crystal, space group, system, theory, remark, result
the reaction C2H2* → CHC* + H* on Al/Rh-terminated RhAl(110) precovered with 15.8 Al per nm², -, 1.01 nm² cell, harmonic transition-state theory on RPBE//rev-vdW-DF2, the surface itself rearranges; an adsorbed state may be short-lived, "log₁₀(k_−1/s⁻¹), reverse step, per site with θ = 1 for each reacting adsorbate, T = 300 °C 5.1"
dissociation of adsorbed C₂H₄ into adsorbed CH₂CH and H on the Hf/N-terminated HfN(100) surface, -, -, r2SCAN+rVV10//rev-vdW-DF2, not checked against measurements, reaction energy for separately adsorbed reactants and products 0.28 eV
"hydroxylated monoclinic HfO2(001), with 7.6 bridging OH per nm²", -, "O atom (in MoO2; bonded to Mo) of the adsorbed product of the step O-H* + O-MoO2Cl* → (O)2MoO2* + HCl (earlier: MoO2Cl2 binds at O-H and loses Cl as HCl), coverage 0.95 per nm²", HSE06 ΔSCF on r2SCAN+rVV10 geometries, not checked against measurements; the product may have lower forms, ΔBE(O 1s) vs. O bonded to Mo in MoO₂Cl₂(g) -2.53 eV
m-zirconia, -, "(Nb_Zr + La_Zr) complex, charge +1, spin 1/2, about C1 symmetry, nucleus: Zr with 7 O at 2.03 to 2.51 Å, 2.51 Å from the atom with the most spin", DFT-HSE06, "a lower, rearranged state exists; the isotropic part lacks core polarization", ⁹¹Zr anisotropic hyperfine coupling constant b (A∥ = a + 2b) 0.83 MHz
amorphous 2:1:3 indium-gallium-zinc oxide, -, "O atom (bonded to 3 In and 1 Zn; 3.09 Å from the defect) at an O vacancy holding two H (charge 0; as two H on metals; the missing O was bonded to 2 In and 2 Zn; nearest metals In at 2.2 Å, In at 2.2 Å, Zn at 2.4 Å, Zn at 3.1 Å and Zn at 3.1 Å)", DFT-r2SCAN, not checked against measurements; a learned potential made the glass; with the core hole its sign may differ, initial-state O 1s core-level shift (CLS) from the mean O binding energy in the defect-free film -0.06 eV; initial-state O 1s core-level shift (CLS) from the same atom's binding energy in the pristine structure -0.02 eV
"H interstitial near the interface of SiO₂ on the (0001) and (000-1) faces of 4H-SiC, model 3", -, "0.1 Å into the amorphous SiO2 from interface 2, the C face, (000-1), of 4H-SiC against SiO2, bonded to 1 C at charge +1, bonded to 1 Si at charge -1", HISS, one site in one model; shallow levels aren't counted; its depth differs with its charge, "equilibrium defect charge at EF − EV = 0, referenced to the 4H-SiC valence band 1 e; q(EF = EC), 4H-SiC -1 e"
uncovered (111) face of iridium, -, "C atom (bonded to 3 H and C) of intact adsorbed (1,5-cyclooctadiene)(ethylcyclopentadienyl)iridium, coverage 0.63 per nm²", r2SCAN on r2SCAN+rVV10 geometries, "partly dissociated, with a bond stretched by over 18%", Q_Bader of C (ground state) 0.06 e
clean InAs(001) β2(2×4), -, "reaction In(CH3)3(g) → In(CH3)2* + CH3* (dissociative adsorption) at the two atoms of one dimer (bare As and bare As), the dimer is a top one, 2.96 nm² cell", transition-state theory on HSE06-D3(BJ)//r2SCAN+rVV10, r2SCAN+rVV10 missed its lab check on barriers; a barrierless path may exist, "log10(rate/s⁻¹) per free site from the gas at 1 Torr, 400 °C -1.8; log10(rate/s⁻¹) per free site from the gas at 1 Torr, 550 °C -1.3; log10(rate/s⁻¹) per free site from the gas at 1 Torr, 700 °C -1.0; log k (base 10, s⁻¹) referenced to the adsorbed state, T = 400 °C 3.8; log k (base 10, s⁻¹) referenced to the adsorbed state, T = 550 °C 5.4; log k (base 10, s⁻¹) referenced to the adsorbed state, T = 700 °C 6.5"
amorphous 5:1:6 indium-gallium-zinc oxide, -, "In atom (bonded to 5 O at 2.05 to 2.29 Å), defect-free, quenched sample 6", LAK on r2SCAN geometries, "such values missed their lab check, which had only other elements; a learned potential made the glass; the sign means little, as η is near 1", ¹¹⁵In NQCC (C_Q) 274 MHz
4H-silicon carbide, -, "(Oᵢ + Cᵢ) complex, net spin 0 μB at charge 0 and 1 μB at charge -1, in a metastable form at charge 0", DFT-r2SCAN, this method missed its lab check, charge-state transition level (0/-1) referenced to the VBM 1.48 eV; charge-state transition level (0/-1) under the CBM 1.13 eV
amorphous indium gallium oxide with an atomic In:Ga ratio of 1:5, -, "In atom (bonded to 6 O at 2.06 to 2.39 Å), defect-free, quenched sample 4", LAK on r2SCAN geometries, "such values missed their lab check, which had only other elements; a learned potential made the glass; the sign means little, as η is near 1", ¹¹⁵In NQCC (C_Q) -200 MHz
wurtzite gallium nitride, P6₃mc, "(Gaᵢ + In_Ga) complex, charge +1, atom: Ga with 3 N at 1.90 to 2.13 Å and 5 Ga at 2.24 to 2.64 Å, part of the defect", PBEsol ΔSCF on r2SCAN geometries, "such values missed their lab check, which had only other elements", "EB(Ga 2p) − EB(Ga 2p, perfect crystal) 0.44 eV"
180° domain wall on (010) in ferroelectric orthorhombic Pca2_1 HfO₂ with N substituted for O at the wall, -, "with the tetragonal pattern reversed and the polar layers in register, which is locally Pbca, at -2% biaxial strain across the polar axis, charge -1, defect at (0.25, 0.75, 0.25) of the non-polar parent's cell, 3-fold O site, one defect per 52 Å² of wall, wall moving with oxygen crossing the cation plane", LDA on r2SCAN+rVV10 geometries, "not checked against measurements; uncorrected for its images' field, which can attract the wall", "barrier to the wall stepping through the defect in the more favorable direction 0.752 eV; barrier to the wall stepping through the defect in the less favorable direction 0.781 eV; maximum cumulative energy rise as the domain wall passes the defect, easier direction 0.807 eV; highest overall energy barrier for domain-wall motion past the defect in the harder direction 0.836 eV"
monoclinic ordered Ga₀.₁₂₅Al₀.₈₇₅N, Cm, "Pb_Al defect, an ordered alloy, on the 2a site with 4 N neighbours at a mean 1.90 Å", DFT-HSE06, -, dNN(Pb–N) at q = +1 2.10 Å; off-centre displacement of the Pb atom at charge +1 0.01 Å; dNN(Pb–N) at q = 0 2.20 Å; off-centre displacement of the Pb atom at charge 0 0.04 Å; dNN(Pb–N) at q = -1 2.26 Å; off-centre displacement of the Pb atom at charge -1 0.13 Å
"Si(110), with one H on each top Si atom", -, "etch step (*Si)(*SiH)Si(OH)2 + HF(g) → (*Si)SiF(OH)2 + *SiH2 (HF breaking the Si-Si chain bond; once the site has reacted with 1 H2O), 1.25 nm² cell", HSE06-D3(BJ)//r2SCAN+rVV10, "its k-points omit Γ, so the gap may be too wide", "theoretical Eg of the thin slab before reaction, surface states included 2.48 eV; pre-reaction highest occupied energy level of the slab with respect to vacuum -5.43 eV; lowest unoccupied level of the slab relative to the vacuum level before reaction -2.95 eV; theoretical band gap of the thin slab at the transition state, including surface states 2.43 eV; theoretical thin-slab energy gap with the products still on the surface, taking surface states into account 2.47 eV"
CaTiO₃–CaZrO₃ perovskite superlattice with (111) orientation, -, "3 and 1 cation planes in turn, stress-free, space group P21/c, pseudocubic axes a ≤ b ≤ c", PBEsol on r2SCAN+rVV10 geometries, not checked against measurements, ⟨Z*aa⟩ of Ca 2.40 e; mean Ca BEC along b 2.44 e; mean Z*cc(Ca) 2.44 e; ⟨Z*aa⟩ of Ti 6.75 e; mean Ti BEC along b 6.67 e; mean Z*cc(Ti) 6.67 e
monoclinic gallium oxide, -, "(Hᵢ + C_O) complex, on the O site with 3 Ga neighbours at a mean 1.91 Å, net spin 0 μB at charge +1 and 1 μB at charge 0, in a metastable form at charge +1", DFT-r2SCAN, one charge is never the lowest (negative U), configuration-coordinate difference ΔQ between the q = +1 and q = 0 equilibrium geometries 6.25 amu^½ Å; maximum atomic displacement between charge states +1 and 0 0.80 Å
surface reaction Co(CH₂CHCH₂)(CO)₃(ads) → Co(CH₂CHCH)(CO)₃(ads) + H(ads) on Co/Si-terminated CoSi(100) initially covered with CO at 3.8 per nm², -, 1.56 nm² cell, RPBE//rev-vdW-DF2, this method puts whole depositions too far uphill, reaction energy for separately adsorbed reactants and products -0.33 eV
InGaZnO4 (R3m) with Ta on 11.1% of the Zn sites (1.4×10²¹ cm⁻³), -, "crystal with Ga and Zn in separate layers, periodic array of neutral dopants, at the undoped r2SCAN lattice, site symmetry m, no spin-orbit coupling", HSE06 on r2SCAN geometries, "not checked against measurements; another form is close in energy, and other methods may prefer it", electron Fermi energy (EF − Ec) with the donors replaced by host atoms and their electrons compensated by jellium 2.001 eV
B1 magnesium oxide, -, "Ni_Mg defect, charge +2", DFT-r2SCAN, such values missed their lab check, "O 1s core-electron binding energy shift ΔCEBE referenced to defect-free bulk (initial-state model, mean of 6 atoms at a distance of 1.9 Å from the defect centre) 2.04 eV"
zinc blende gallium arsenide, F-43m, "Ti_Ga defect, charge -1, 2 unpaired electrons", DFT-HSE06, "from a small supercell, whose images affect the defect strongly", Ti–As interatomic distance (4 closest As neighbours) 2.53 Å; Ti–As stretching force constant for the 4 nearest As neighbors 6.8 eV/Å²
aqueous-phase hydrolysis of the Si-O linkage by water in the Si(OH)₂F-OSiH₃ cluster representing SiO₂, -, "no further explicit waters, etchant at 1 mol/L, associative path", LC-ωPBE-D3(BJ)/SMD//B3LYP-D4, this method missed its lab check; the change with temperature is unreliable, log10(k_Eyring/s⁻¹) per bond at 80 °C in pure water -6.4; log10(k_Eyring/s⁻¹) per bond at 160 °C in pure water -3.8
LaF3(0001), -, "reaction La* + 3 F* + 3 H2O(g) → La vacancy + La(OH)3(g) + 3 HF(g) at a top La atom (originally bonded to 9 F), 1.33 nm² cell", RPBE//r2SCAN+rVV10, r2SCAN+rVV10 missed its lab check on which materials etch, net reaction energy per atom removed 5.27 eV
cubic boron nitride (BN), F-43m, "(V_B + C_N) complex, charge 0, spin 1, about C3v symmetry, nucleus: B with 3 N at 1.55 to 1.59 Å and 1 C at 1.56 Å, 3.04 Å from the atom with the most spin, mean of 3 alike", PBEsol on HSE06 geometries, -, ¹¹B isotropic HFCC 1.11 MHz; ¹¹B anisotropic hyperfine constant b (A∥ = a + 2b) 0.53 MHz; boron-11 quadrupole coupling constant (QCC) -1.13 MHz; net spin within the atom's Voronoi cell 0.005 electrons
near-interfacial In DB backed by one O and two As in the Al₂O₃/InAs(001) heterostructure (In-terminated substrate), -, "0.7 Å into the InAs from interface 2, the lower cation-terminated (001) face of InAs against Al2O3, total charge +1, reaction: In-H + H on an anion → bare In + H2", DFT-r2SCAN, one path at one site in one model; not checked against measurements, barrier for the forward reaction 0.59 eV; ETS − EFS 0.08 eV; reaction energy 0.51 eV
Al vacancy with 3 added H atoms near the amorphous Al₂O₃/amorphous InGaZnO₄ interface, -, 1.8 Å into the amorphous Al2O3 from interface 1, DFT-HSE06, one site in one model; not checked against measurements, "energy required to remove 3 H as free atoms, with the charge staying at 0 15.37 eV; energy required to remove 3 H as free atoms, with EF at the VBM of amorphous InGaZnO₄ 15.37 eV"
amorphous In-Ga-Zn oxide (In:Ga:Zn = 1:4:1), -, "O atom (bonded to 1 In, 2 Ga and 1 Zn at 1.89 to 2.27 Å), defect-free, quenched sample 5", LAK on r2SCAN geometries, such values missed their lab check; a learned potential made the glass, ¹⁷O QCC (C_Q) -1.71 MHz
gaseous CrO2(OiPr)2, -, name: diisopropoxodioxochromium, binary-encounter-Bethe (BEB) theory on Hartree-Fock orbitals with an ωB97M-V threshold, not checked against measurements; its ionization threshold is unsure, total electron-impact ionization cross section Q_ion(12 eV) 0.165 Å²; total electron-impact ionization cross section Q_ion(15 eV) 1.05 Å²; total electron-impact ionization cross section Q_ion(20 eV) 5.25 Å²; total electron-impact ionization cross section Q_ion(30 eV) 12.6 Å²; total electron-impact ionization cross section Q_ion(50 eV) 19.8 Å²; total electron-impact ionization cross section Q_ion(70 eV) 22.1 Å²
amorphous gallium zinc oxide with an atomic Ga:Zn ratio of 1:5, -, "Zn atom (neighbours O at 1.83, 1.95 and 1.95 Å; nearest metal Zn at 2.76 Å; 3.89 Å from the defect) at an O vacancy (charge +2; the missing O was bonded to 2 Ga and 1 Zn; nearest metals Zn at 2.3 Å, Ga at 2.9 Å, Ga at 2.9 Å, Zn at 3.0 Å and Zn at 3.2 Å)", DFT-r2SCAN, "not checked against measurements; a learned potential made the glass; includes a lasting rearrangement of the glass; without the cell's charged background, about 0.2 eV higher per unit of positive charge; with the core hole its sign may differ", initial-state Zn 1s core-level shift (CLS) from the mean Zn binding energy in the defect-free film 0.87 eV; initial-state Zn 1s core-level shift (CLS) from the same atom's binding energy in the pristine structure 1.02 eV
self-trapped holes (a peroxide at charge +2) in amorphous InGaZnO4 of low density (5.53 g/cm³), -, "on atoms within a few Å of an O site at the top of the valence band, originally bonded to Ga at 1.95 Å, Zn at 1.97 Å, Zn at 2.04 Å, Zn at 2.08 Å", DFT-HSE06, "a learned potential made the glass; not checked against measurements, and a related check on crystals missed; one site in one model", charge-state transition level (+2/0) under the CBM 1.30 eV; charge-state transition level (+2/0) referenced to the VBM 1.09 eV
amorphous In₂O₃ (a-In₂O₃), -, "In atom (bonded to 5 O and 1 H; to 6 O without the defect; 2.08 Å from the defect) at an O vacancy holding one H (charge +1; as H on metal; the missing O was bonded to 4 In; nearest metals In at 2.1 Å, In at 2.1 Å, In at 2.4 Å, In at 2.5 Å and In at 3.5 Å)", DFT-r2SCAN, "not checked against measurements; a learned potential made the glass; without the cell's charged background, about 0.2 eV higher per unit of positive charge; with the core hole its sign may differ", initial-state In 1s core-level shift (CLS) from the mean In binding energy in the defect-free film 0.03 eV; initial-state In 1s core-level shift (CLS) from the same atom's binding energy in the pristine structure 0.34 eV
the reaction Si2H6* → 2 SiH3* on Si-terminated TaSi2(10-12) precovered with 15.7 F per nm², -, 1.53 nm² cell, RPBE//rev-vdW-DF2, "the layer has a lower arrangement that the search missed; the barrier may be too high, as the path starts above the reactants' lowest state; the surface itself rearranges; counts from the reactant's rearranged layer; the top may be too high, as its layer is in a higher form than the reactant's; the search may have missed a lower arrangement of the layer; may include a further rebuilding of the surface; a lower path, on which other bonds change too, may exist", ETS relative to the gas-phase reactant 2.48 eV